DFT results

Formula & Symmetry & Method & Cell volume per atom [A^3/atom] \\
\hline
Au1 Cu1 In2 Se4 & #121 & r2SCAN+rVV10 & 25.6 \\
PdAu6Al & Amm2 & r2SCAN meta-GGA & 16.8 \\